WVAs2Cl2 (#187), at 6 gigapascals / r2SCAN+rVV10 / density of states within about 0.2 eV of the Fermi energy 0.544 states/eV per atom
W2Se3S (Cm), +3% biaxial strain in the (100) plane / HSE06@PBE / theoretical lowest direct band-gap energy E_dir 1.845 eV
rock-salt InN (Fm-3m) / GGA-PBE / polycrystalline longitudinal sound velocity 5.869 km s⁻¹ / polycrystalline shear wave velocity 3.390 km s⁻¹ / Debye temperature from elastic wave velocities 473.4 K; vs experimental value: InN (P63mc): Debye temperature 674 K (300 K)
SiO2 (#33), +3.6% [001] uniaxial strain, lateral dimensions fixed / HSE / theoretical band gap 7.34 eV; vs experimental value: unstrained SiO2 (α-quartz, P3121): band gap 8.9 eV